Computed values

O vacancy near the interface in ZrO₂/SiO₂/Si(001), 2.7 Å into the amorphous SiO2 from interface 3, the second interface of SiO2 with ZrO2, at a site bonded to 1 Si + 1 Zr, Fermi level at the VBM of Si, against O2 molecules
functional: r2SCAN meta-GGA
remark: one site in one model; not checked against measurements
formation energy (q = +1): 6.15 eV
formation energy (q = 0): 6.37 eV

Al(CH₃)Cl on aluminum-terminated D0₂₃-structured ZrAl₃(110)
functional: optB88-vdW//rev-vdW-DF2
remark: the same calculation in rev-vdW-DF2 missed its lab check
ΔE_form (ref. Al(s), CH₄(g), HCl(g), H₂(g)): -1.77 eV

EtCp adsorbed on Ir(100)
functional: optB88-vdW//rev-vdW-DF2
remark: the same calculation in rev-vdW-DF2 missed its lab check
ΔEf [CH₄(g)/H₂(g) reference]: 3.99 eV

Si monovacancy near the interface between SiO₂ and Si(111), on the Si side, 4.9 Å from interface 1, site with 4 Si nearest neighbors, Fermi level at the Si valence band maximum, Si reservoir
functional: r2SCAN meta-GGA
remark: one site in one model; a nearby site is lower; a lower state of another sort isn't counted; not checked against measurements
formation energy (q = +1): 3.78 eV
formation energy (q = 0): 3.64 eV
formation energy (q = -1): 4.24 eV